RPBE on r²SCAN geometries gives an added Sn atom in a-Ru₇₂B₂₈ (initially placed in the largest voids and relaxed, averaged over sites) (remark: not checked against measurements; a learned potential made the glass; other atoms move most in some hops) a solution energy at the saddle point of the lowest-barrier hop, relative to bulk Sn of 3.01 eV. r2SCAN meta-GGA predicts that an extra Nb atom in amorphous TiB2 (relaxed from the largest voids, mean over sites) (remark: this method missed its lab check; a learned potential made the glass; the glass settled further at some sites; an estimate, as the glass settled further at some sites; single hops understate the barrier to diffusion) has a solution energy at the saddle point of the lowest-barrier hop, relative to bulk Nb of 1.66 eV. r2SCAN meta-GGA predicts that an extra Ag atom in amorphous W39Si23N38 (relaxed from the largest voids, mean over sites) (remark: this method missed its lab check; a learned potential made the glass; an estimate, as the glass settled further at some sites; some hops end in hardly any well; single hops understate the barrier to diffusion) has a solution energy at the saddle point of the lowest-barrier hop, relative to bulk Ag of 2.89 eV. PBEsol on r²SCAN geometries gives an added P atom in a-Ti₃₇Al₂₇C₃₆ (initially placed in the largest voids and relaxed, averaged over sites) (remark: the same calculation in r2SCAN missed its lab check; a learned potential made the glass; an estimate, as the glass settled further at some sites; single hops understate the barrier to diffusion) a solution energy at the saddle point of the lowest-barrier hop, relative to bulk P of 0.45 eV. r2SCAN meta-GGA predicts that an extra Ga atom in amorphous Pd80Si20 (relaxed from the largest voids, mean over sites) (remark: not checked against measurements; a learned potential made the glass; other atoms move most in some hops) has a solution energy at the saddle point of the lowest-barrier hop, relative to bulk Ga of -0.12 eV. PBEsol on r²SCAN geometries predicts that an added Au atom in a-W₅₀Si₂₀N₃₀ (initially placed in the largest voids and relaxed, averaged over sites) (remark: the same calculation in r2SCAN missed its lab check; a learned potential made the glass; an estimate, as the glass settled further at some sites; single hops understate the barrier to diffusion) has a solution energy at the saddle point of the lowest-barrier hop, relative to bulk Au of 2.89 eV. r2SCAN meta-GGA predicts that an added Pd atom in a-Ti₄₂Si₈N₅₀ (initially placed in the largest voids and relaxed, averaged over sites) (remark: this method missed its lab check; a learned potential made the glass; an estimate, as the glass settled further at some sites; the glass settled further at some sites; single hops understate the barrier to diffusion) has a solution energy at the saddle point of the lowest-barrier hop, relative to bulk Pd of 1.43 eV. PBEsol on r²SCAN geometries gives an extra Hf atom in amorphous TiN (relaxed from the largest voids, mean over sites) (remark: the same calculation in r2SCAN missed its lab check; a learned potential made the glass; an estimate, as the glass settled further at some sites; single hops understate the barrier to diffusion) a solution energy at the saddle point of the lowest-barrier hop, relative to bulk Hf of 0.16 eV. RPBE on r²SCAN geometries predicts that an added Zr atom in a-Ta₅₀N₃₂O₁₈ (initially placed in the largest voids and relaxed, averaged over sites) (remark: the same calculation in r2SCAN missed its lab check; a learned potential made the glass; an estimate, as the glass settled further at some sites; single hops understate the barrier to diffusion) has a solution energy at the saddle point of the lowest-barrier hop, relative to bulk Zr of 0.31 eV. r2SCAN meta-GGA predicts that an added Bi atom in a-Ni₅₅W₄₅ (initially placed in the largest voids and relaxed, averaged over sites) (remark: not checked against measurements; a learned potential made the glass; other atoms move most in some hops) has a solution energy at the saddle point of the lowest-barrier hop, relative to bulk Bi of 4.14 eV. PBEsol on r²SCAN geometries predicts that an added Ga atom in a-TaN (initially placed in the largest voids and relaxed, averaged over sites) (remark: the same calculation in r2SCAN missed its lab check; a learned potential made the glass; the glass settled further at some sites; an estimate, as the glass settled further at some sites; single hops understate the barrier to diffusion) has a solution energy at the saddle point of the lowest-barrier hop, relative to bulk Ga of 2.72 eV. r2SCAN meta-GGA gives an extra Si atom in amorphous Ru50Zr50 (relaxed from the largest voids, mean over sites) (remark: not checked against measurements; a learned potential made the glass; some hops don't start from their lowest state) a solution energy at the saddle point of the lowest-barrier hop, relative to bulk Si of -0.08 eV. r2SCAN meta-GGA gives an added Na atom in a-Ta₅₀Si₂₀N₃₀ (initially placed in the largest voids and relaxed, averaged over sites) (remark: this method missed its lab check; a learned potential made the glass; some hops don't start from their lowest state; an estimate, as the glass settled further at some sites; single hops understate the barrier to diffusion) a solution energy at the saddle point of the lowest-barrier hop, relative to bulk Na of 3.10 eV. r2SCAN meta-GGA predicts that an extra Zn atom in amorphous Ru70Ta30 (relaxed from the largest voids, mean over sites) (remark: not checked against measurements; a learned potential made the glass; some hops end in hardly any well; other atoms move most in some hops) has a solution energy at the saddle point of the lowest-barrier hop, relative to bulk Zn of 1.50 eV. r2SCAN meta-GGA gives an extra Sn atom in amorphous Ta4N5 (relaxed from the largest voids, mean over sites) (remark: this method missed its lab check; a learned potential made the glass; other atoms move most in some hops; an estimate, as the glass settled further at some sites; single hops understate the barrier to diffusion) a solution energy at the saddle point of the lowest-barrier hop, relative to bulk Sn of 4.08 eV. PBEsol on r²SCAN geometries predicts that an added Si atom in a-W₂C (initially placed in the largest voids and relaxed, averaged over sites) (remark: the same calculation in r2SCAN missed its lab check; a learned potential made the glass; an estimate, as the glass settled further at some sites; the glass settled further at some sites; other atoms move most in some hops; single hops understate the barrier to diffusion) has a solution energy at the saddle point of the lowest-barrier hop, relative to bulk Si of 2.04 eV. PBEsol on r²SCAN geometries gives an added Mg atom in a-Pd₈₀Si₂₀ (initially placed in the largest voids and relaxed, averaged over sites) (remark: not checked against measurements; a learned potential made the glass; other atoms move most in some hops) a solution energy at the saddle point of the lowest-barrier hop, relative to bulk Mg of 0.08 eV.